Calculated properties

Calculations on RbTlTaSBr5 (Imm2) with DFT-PBEsol yield a Tl2TaSBr5–Rb2TaSBr5 mixing energy (I4mm endmembers as reference) of 1.713 meV atom⁻¹. With DFT-r2SCAN, we obtain for Rb3TlTa2S2Br10 (Pmm2, No. 25) (remark: doubtful: the cell and its end members may not have kept one structure) a Tl2TaSBr5–Rb2TaSBr5 mixing energy (I4mm endmembers as reference) of 0.724 meV atom⁻¹.